First-principles data

Crystal & Symmetry & System & Method & Remark & Result \\
\hline
Ni2TiSi (110) & Fm-3m, No. 225 & - & RPBE & on (110), O next to Ti, H to Ni and Ti & RPBE activation energy for H2O* dissociation 0.37 eV; RPBE energy of the H2O dissociation transition state relative to the gas-phase molecule and clean surface -0.334 eV; RPBE dissociative adsorption energy of H2O (adjacent fragments) -1.83 eV \\
MgTi2N3 (010) & Pnma, No. 62 & - & RPBE & on (010), O next to Ti, H to N and Ti & RPBE activation energy for H2O* dissociation 0.20 eV; RPBE energy of the H2O dissociation transition state relative to the gas-phase molecule and clean surface -0.12 eV \\
Ti4N5 & I4/m & (001) surface & RPBE & on (001), O next to Ti, H to N and Ti & RPBE activation energy for H2O* dissociation 0.29 eV; RPBE energy of the H2O dissociation transition state relative to the gas-phase molecule and clean surface -0.12 eV \\
W6Fe7 mu phase (0001) & - & - & RPBE & on the W side of (0001), next to W & RPBE activation energy for H2O* dissociation 0.45 eV; RPBE energy of the H2O dissociation transition state relative to the gas-phase molecule and clean surface -0.21 eV \\
Ba4Bi3 & I-43d & (100) surface & RPBE & on (100), O next to Ba, H to Ba and Bi & RPBE activation energy for H2O* dissociation 0.34 eV; RPBE energy of the H2O dissociation transition state relative to the gas-phase molecule and clean surface -0.26 eV; RPBE dissociative adsorption energy of H2O (adjacent fragments) -0.94 eV \\